Simulation summary

(110)-oriented zinc-blende cadmium selenide surface (F4̄3m), 11.0-Å-thick slab by bond-order (force field) → γ_surf 0.7 J/m²
AgPb (Pm-3m), (110) surface, 15.5 Å film by r2SCAN (remark: doubtful: it includes the strain energy of another functional's geometry) → γ_surf 0.5 J/m²
Hf₃Zr₃N₈ (R3̄m) by PBEsol → V/N 13 Å³ per atom
Pt₂Ge (P31m), neutral vacancy on the platinum sublattice (V(Pt)) (10-fold site), 27-atom host supercell by LDA → density of states within about 0.4 eV of the Fermi energy 0.250 states/eV per atom
(112̄0)-oriented InAlAsSb surface (P3m1), 10.8-Å-thick slab by PBEsol → ionization energy 5.0 eV
SbGaSe₂S (Pm) by LDA (remark: doubtful: it includes the strain energy of another functional's geometry) → ΔHf -0.4 eV/atom
Ti₂TaPd₃Si₃ (Amm2) by LAK → density of states within about 0.4 eV of the Fermi energy 0.493 states/eV per atom
(101̄0)-oriented wurtzite zinc sulfide surface, 13.0-Å-thick slab by LDA → E_vac − E_CBM 3.8 eV [expt.: ZnS (cubic, F-43m): electron affinity = 3.9 eV (298 K)]
(010)-oriented ZrTiSi₂ surface (Pmn2₁), 13.5-Å-thick slab by PBEsol → calculated energy band gap 0.0 eV
chalcopyrite MgSnAs2 (I-42d), (110) surface, 4.3 Å film by LDA (remark: doubtful: it includes the strain energy of another functional's geometry) → γ_surf 0.6 J/m²
quartz (silica) (P3₂21) by PBEsol → calculated density 2.578 g/cm³, mean nearest-neighbor separation 1.621 Å, lattice parameter a 4.958 Å, unit cell dimension c 5.452 Å, average distance d_avg from Si to the 4 nearest atoms 1.623 Å [expt.: density = 2.65 g/cm³ (β-quartz (low-temperature, trigonal), 298 K), a = 4.913, c = 5.405 Å (quartz, 298 K)]
Hf₃Ta₃BC₅ (Cm) by PET-OMAD-S (machine-learned potential) → ΔHf -0.9 eV/atom
(112̄0)-oriented ScGa₃C₃ surface (P6̄m2), 5.1-Å-thick slab by PET-MAD-S 1.6 (machine-learned potential) → γ_surf 0.9 J/m²
(110)-oriented Fe₂CoPd surface (P4/mmm), 3.9-Å-thick slab by PBE (remark: doubtful) → spin polarisation in the vicinity of the Fermi level -61.94 %
NaLi₃F₄ (Pm3̄m) by r2SCAN → one-third of the trace of the high-frequency dielectric tensor 1.930, direction-averaged n(0) 1.389, refractive index difference ne − no 0.000
WHfSe₄ (Cm), ultrathin sheet, 1-layer by optB88-vdW → WF 5.8 eV
HfZrN₂ (Pmmn) by PET-OMat-S (machine-learned potential) → wavenumber of the lowest-lying optical phonon at the Brillouin zone centre (negative if imaginary) 128.3 cm^-1
Sc₃GaO₆ (R3) by AM05 → ΔH_mix relative to Sc₂O₃ (R3̄c) and Ga₂O₃ (R3̄c) 24.15 meV/atom
Be3ZnS2Te2 (R3m), (11-20) surface, 9.6 Å film by vdW-DF-cx → ionization energy 5.5 eV
WReS₃Te (P2₁/m) by r2SCAN+rVV10 → calculated energy band gap 0.0 eV
NaCrSe₂ (R3̄m) by PBE → lattice parameter a 3.775 Å, unit cell dimension c 20.46 Å, calculated density 4.594 g/cm³, mean nearest-neighbor separation 2.675 Å, minimum distance between any two atoms 2.568 Å [expt.: a = 3.708 Å (α-NaFeO2 type, hexagonal axes)]
WSSe (R3m), ultrathin sheet, 3 layers thick by PBE → hole conductivity effective mass (directional harmonic mean) 0.851 m0
ZrTiO₄ (zirconium titanate) (P2₁2₁2), (010)-oriented surface, 10.3-Å-thick slab by PBE+D2 → E_vac − E_CBM 3.8 eV
TiMoS₂Te₂ (P3m1) by r2SCAN → density of states within about 0.4 eV of the Fermi energy 0.356 states/eV per atom
(110)-oriented CaMgGe surface (F4̄3m), 19.2-Å-thick slab by HSE06@PBE → calculated energy band gap 1.1 eV
(112̄0)-oriented IrAuIn₄ surface (R3̄m), 9.2-Å-thick slab by PBE → mean nearest-neighbor separation 2.741 Å, slab thickness between the outermost nuclei 7.238 Å, minimum distance between any two atoms 2.700 Å
YSn3 (Pm-3m) by PBE (remark: doubtful) → density of states within about 0.2 eV of the Fermi energy 0.470 states/eV per atom
Ga₁₂Te₉SeS₂ (P31m) by PBE+D3(BJ) → hole conductivity effective mass (directional harmonic mean) 0.244 m0, ΔH_mix relative to Ga₄Te₃Se (P3m1) and Ga₄Te₃S (P3m1) -0.944 meV/atom
Ta₂N (ditantalum nitride) (P3̄m1), (101̄0)-oriented surface, 5.4-Å-thick slab by PBE → density of states within about 0.2 eV of the Fermi energy 0.980 states/eV per atom
hexagonal graphite (carbon), neutral lattice vacancy (V(C)) (site 1 of 2), 36-atom cell, chemical potentials of the pure elements by SCC-DFTB+LJ (tight binding) (remark: doubtful: it includes the strain energy of another functional's geometry) → formation energy E_f 8.2 eV
Mg₆CdZnSe₈ (Cmmm), copper-for-magnesium substitution (Cu(Mg)) (site 2 of 2), site fraction 1/12 by LDA → lattice parameter a 7.577 Å, lattice parameter b 21.80 Å, unit cell dimension c 3.797 Å, mean dopant–neighbour distance over the 6 closest atoms 2.628 Å, lattice volume change on a per-atom basis -0.670 %
Na₂CaOF₂ (P4/mmm), silver-for-calcium substitution (Ag(Ca)), (001) biaxial strain ε∥ = +1% (ordered-cell indexing), 1 of 4 sublattice sites by PBE+D3(BJ) → largest on-site spin moment 0.476 Bohr magnetons